First-principles data

Crystal; Case; Functional; Remark; Isotropic ⁴⁵Sc hyperfine coupling constant A_iso [MHz]; Anisotropic hyperfine constant b of ⁴⁵Sc (A∥ = a + 2b) [MHz]
m-HfO₂; Sc_Hf-Sc_Hf pair, charge -1, spin 1/2, about C1 symmetry, nucleus: Sc with 7 O at 2.06 to 2.33 Å, part of the defect, 2.17 Å from the atom with the most spin; PBEsol on HSE06 geometries; "transition-metal guests' couplings missed their lab check; this charge is never the stable one"; -9.41; -0.26